First-principles data

According to DFT-PBE, the (110) surface of CuAlTe2 (space group I-42d) (8.6 Å film) has a nearest-neighbor distance averaged over all atoms of 2.571 Å, a vertical distance between the film's topmost and bottommost nuclei of 7.262 Å and a min. internuclear distance of 2.524 Å.